| formula | case | theory | remark | result |
|---|---|---|---|---|
| gas-phase reaction AsH2(SH) → AsH + H2S | - | PBE0-D3(BJ) | not checked against measurements; the products need a change of spin | enthalpy of activation, ΔH‡, at T = 298 K for one step 194.8 kJ mol⁻¹; molar entropy of activation for one step at 298 K and 1 bar 6 J/(mol K) |
| H/O/TiN(111) with a full O layer on the next-layer N sites and an H:O ratio of 1:3, H sitting on O | MoO2Cl2 adsorbed, at a gas pressure of 10 Pa, in a 0.93 nm² simulation cell | transition-state theory on optB88-vdW//r2SCAN+rVV10 | not checked against measurements; crowded by its periodic images; the adsorbed molecule is an ion | log10 θ$_{eq}$ of the intact molecule at 250 °C, neglecting reactions -2.4 |
| low-density amorphous InGaZnO$_4$ (4.75 g/cm³) | Ga atom (bonded to 4 O; 3.38 Å from the defect) at interstitial H (charge -1; as a hydroxyl; nearest metals Zn at 2.5 Å, In at 2.9 Å, Ga at 3.3 Å, Ga at 3.4 Å and Zn at 3.6 Å) | DFT-r2SCAN | such values missed their lab check; a learned potential made the glass; it may ionize in a larger cell; metals trap two of the electrons, and in HSE06 such forms are almost never as stable as charge +1 | quadrupole interaction constant C_Q of the ⁷¹Ga nucleus 11.7 MHz; EFG asymmetry parameter η 0.48 |
| clean Cu(111) | inhibitor layer of octylphosphonic acid (bound by OctPO3H2 → PC8H18O3* + ½ H2), A = 1.48 nm² per cell | rev-vdW-DF2//r2SCAN+rVV10 | r2SCAN+rVV10 missed its lab check on layers' densities and losses | reaction energy per added molecule from 4 to 4.7 per nm² -1.42 eV; reaction energy per added molecule from 4.7 to 5.4 per nm² -1.04 eV; reaction energy per added molecule from 5.4 to 6.1 per nm² 1.65 eV |